At the HSEsol level, SrIr$_{2}$B$_{2}$ (space group Fddd) (biaxial ε$_{∥}$ = +4.5%, (001) plane) shows a mean density of states in a window of roughly ±0.2 eV centred on E$_{F}$ of 0.131 states/eV per atom.